{"compound": "Si₃H₈(ads) → SiH₃SiH₂(ads) + SiH₃(ads) on the Si-terminated (110) surface of Mo₃Si at a N(CH₃)₂ precoverage of 3.7 nm⁻²", "system": "1.35 nm² cell", "method": "optB88-vdW//rev-vdW-DF2", "remark": "not checked against measurements; the layer rearranges into a higher form than its reference, and a lower one may exist; an adsorbate has partly split; the search may have missed a lower arrangement of the layer", "reaction energy E_rxn, non-interacting separate adsorbates [eV]": -0.65}
{"compound": "SiH(CH₃)₃ adsorbed on the Ir(111) surface precovered with 7.8 × 10^14 Si atoms/cm²", "system": "1.03 nm² cell", "method": "rev-vdW-DF2", "net atoms-in-molecules (AIM) charge of the adsorbate [e]": -0.04, "adsorption-induced work function shift Δφ [eV]": -0.28, "highest harmonic vibrational frequency of the adsorbate [1/cm]": 3012}
{"compound": "Ga₂O₃ in the amorphous state", "system": "Ga atom (bonded to 4 O; 3.29 Å from the defect) at an O vacancy (charge 0; the missing O was bonded to 3 Ga; nearest metals Ga at 1.4 Å, Ga at 1.7 Å, Ga at 2.3 Å, Ga at 3.3 Å and Ga at 3.4 Å)", "method": "r²SCAN", "remark": "not checked against measurements; a learned potential made the glass; includes a lasting rearrangement of the glass; with the core hole its sign may differ", "initial-state Ga 1s core-level shift (CLS) from the mean Ga binding energy in the defect-free film [eV]": -0.06, "Ga 1s binding energy shift in the initial-state approximation, relative to the same atom without the defect [eV]": 0.17}
{"compound": "elementary step *PH → *H + *P on the Co/Si-terminated (110) surface of CoSi₂", "method": "r2SCAN+rVV10//rev-vdW-DF2", "remark": "not checked against measurements", "reaction energy E_rxn, non-interacting separate adsorbates [eV]": -0.58}
{"compound": "RuF₃ adsorbate on the Al/Ru-terminated RuAl(110) facet", "method": "optB88-vdW//rev-vdW-DF2", "remark": "the same calculation in rev-vdW-DF2 missed its lab check on binding energies", "free energy of adsorption with harmonic vibrational contributions at 200 °C and 10 Pa [eV]": -3.85, "free energy of adsorption with harmonic vibrational contributions at 300 °C and 10 Pa [eV]": -3.54, "free energy of adsorption with harmonic vibrational contributions at 400 °C and 10 Pa [eV]": -3.24}
{"compound": "interstitial B at the metastable form of the coincidence interface of RuAl(110) with O-terminated α-quartz SiO2(0001)", "system": "one solute atom per 1.26 nm², matched at 10:6 surface cells, rotated by 0°, SiO2 strained by 1.1% and -1%", "method": "r²SCAN", "remark": "this method missed its lab check; an idealized interface, with no sites tried inside the SiO2; the partner has distorted; the clean interface may be only metastable; it's nearly two separate defects in one place; may depend strongly on the coverage; may not be fully relaxed; the host has moments that may be an artifact; the interface was relaxed in a higher electronic state; the conductor would break within itself first; the fracture surfaces are metastable; the bare oxygen-rich face may have a lower form", "free-surface minus interface segregation energy per solute atom (Rice-Wang, negative = embrittling), with the solute on the RuAl fracture surface [eV]": -0.01, "change in Griffith work of interfacial separation due to the solute, per unit area, solute on the RuAl free surface after cleavage [J/m2]": 0.00}
{"compound": "reaction Co(iPr-amd)2* → Co(iPr-amd)* + iPr-amd* on Co/Si-terminated CoSi(100) precovered with 1.9 N(CH3)2 per nm²", "system": "1.56 nm² cell, iPr-amd: N,N'-diisopropylacetamidinate", "method": "optB88-vdW//rev-vdW-DF2", "remark": "the same calculation in rev-vdW-DF2 missed its lab check on clean surfaces' barriers; close to its periodic image, so may depend on the cell's size; the barrier may be far too high, as the path may not begin at the reactant's lowest pose; the surface itself rearranges; the layer rearranges into a higher form than its reference, and a lower one may exist; only an estimate, as no saddle converged", "intrinsic activation energy of the surface step, from the adsorbed reactant [eV]": 2.20}
{"compound": "Ge", "system": "aluminum–aluminum defect pair (Al_{Ge}–Al_{Ge}), net spin 1 μB at charge -1 and 0 μB at charge -2", "method": "HISS", "remark": "the pair isn't bound at some charges; this method missed its lab check", "(2-/1-) level relative to the valence band maximum [eV]": 0.50, "(2-/1-) level's depth below the conduction band minimum [eV]": 0.56}
{"compound": "gaseous YEtCl2", "system": "name: dichloro(ethyl)yttrium", "method": "binary-encounter-Bethe (BEB) theory on G0W0 levels//ωB97X-D3(BJ)", "remark": "not checked against measurements", "total cross section for ionization by electron impact at 10 eV [Å²]": 0.158, "total cross section for ionization by electron impact at 12 eV [Å²]": 0.773, "total cross section for ionization by electron impact at 15 eV [Å²]": 3.38, "total cross section for ionization by electron impact at 20 eV [Å²]": 7.60, "total cross section for ionization by electron impact at 30 eV [Å²]": 13.0, "total cross section for ionization by electron impact at 50 eV [Å²]": 17.1}
{"compound": "Si₃N₄ (amorphous, surface NH₂: 4.3 nm⁻², surface NH: 4.3 nm⁻²)", "system": "etch step (*N)3Si(OH) + H2O(g) → (*N)2Si(OH)2 + *NH (H2O breaking the Si-N back bond), at the Si that starts bonded to O at 1.65, N at 1.73, N at 1.78 and N at 1.79 Å, whose 1.79 Å bond breaks, 1.16 nm² cell", "method": "transition-state theory on rev-vdW-DF2//r2SCAN+rVV10", "remark": "r2SCAN+rVV10 missed its lab check on barriers; its edge-sharing tetrahedra may be unusually reactive; one patch of a glass that a learned potential made; one site of one small amorphous model; the surface is metastable, as it has a lower form", "log10 of the elementary-step rate per free surface site in s⁻¹ from the gas at p = 1 Torr and T = 250 °C": -0.5, "log10 of the elementary-step rate per free surface site in s⁻¹ from the gas at p = 1 Torr and T = 600 °C": 0.1, "log10(k/s⁻¹) for barrier crossing from the adsorbed state at 25 °C": -2.4, "log10(k/s⁻¹) for barrier crossing from the adsorbed state at 250 °C": 3.9, "log10(k/s⁻¹) for barrier crossing from the adsorbed state at 600 °C": 7.3}
{"compound": "amorphous gallium-zinc oxide (1:5 Ga:Zn)", "system": "Zn atom (bonded to 4 O at 1.91 to 2.09 Å), defect-free, quenched sample 4", "method": "r2SCAN with semicore states", "remark": "such values missed their lab check; a learned potential made the glass", "electric quadrupole interaction constant C_Q(⁶⁷Zn) [MHz]": 27.6}
{"compound": "Bi_3 cluster on the clean ZrN(100) surface", "system": "lowest form found, unreacted with the surface", "method": "PBEsol", "remark": "the same calculation in r2SCAN+rVV10 missed its lab check", "average adatom–adatom binding energy per atom of the cluster, isolated-adatom reference (positive = attractive) [eV]": -0.06, "detachment energy of one atom to an isolated adatom [eV]": 0.29, "mean adsorption energy per atom relative to free atoms (positive = exothermic) [eV]": 3.03}
{"compound": "hexagonal BN", "system": "nitrogen-on-boron antisite defect, at the measured lattice, charge +1, spin 1/2, about D3h symmetry, nucleus: B with 3 N at 1.44 to 1.46 Å, 4.35 Å from the atom with the most spin, mean of 3 alike", "method": "HSE06", "remark": "in a test radical the isotropic part was over 25% off the all-electron value", "principal ¹¹B hyperfine coupling constant of smallest magnitude [MHz]": -0.37, "intermediate-magnitude principal value of A(¹¹B) [MHz]": -1.21, "¹¹B principal hyperfine component Azz (largest in magnitude) [MHz]": -1.49, "part of the ¹¹B hyperfine constant a_iso due to core-electron spin polarization [MHz]": -0.02}
{"compound": "corundum (Al₂O₃)", "system": "hydrogen–silicon defect pair (Hᵢ–Si_{Al}), net spin 0 μB at charge 0 and 1 μB at charge -1", "method": "DD-r2SCAN", "remark": "such values missed their lab check", "emission FWHM at 0 K for hole capture in charge state -1 [eV]": 0.88}
{"compound": "4H-SiC(0001) with 1 ML of OH atop the surface Si atoms", "system": "band of the O-H stretch of weakly hydrogen-bonded OH bonded to Mo and Si (2 modes per cell) at the reacting site after the step O-H* + MoO2Cl2 → O-MoO2Cl* + HCl, 1.0 nm² cell", "method": "PBEsol", "remark": "not checked against measurements; an idealized termination; the product may have lower forms", "out-of-plane IR intensity per cell [km/mol]": 11}
{"compound": "cubic In₂O₃", "system": "vacancy–molybdenum defect pair (Va_{In}–Mo_{In}), on the In site with 6 O neighbours at a mean 2.19 Å and the In site with 6 O neighbours at a mean 2.19 Å, net spin 0 μB at charge +2 and 1 μB at charge +1, in a metastable form at charge +1", "method": "HISS", "remark": "one charge is never the lowest (negative U); the host also self-traps holes; such values missed their lab check", "emission FWHM at 0 K for hole capture in charge state +1 [eV]": 0.46}